α-cristobalite SiO2(101) with 4.9 single silanols per nm², band of the bend of OH bonded to Si (one mode per cell) at the reacting site after the step La-O-H* + Hf(NMe2)4 → La-O-Hf(NMe2)3* + HNMe2 (earlier: LaCp3 binds at O-H and loses Cp as CpH, then H2O replaces the grafted group's Cp with OH, releasing CpH (twice)), 1.6 nm² cell / PBEsol (remark: not checked against measurements; another conformer than in r2SCAN+rVV10; other bonds also changed, which the equation doesn't show; the product may have lower forms) / integrated IR absorption intensity per cell, polarised along the surface normal: 0.1 km/mol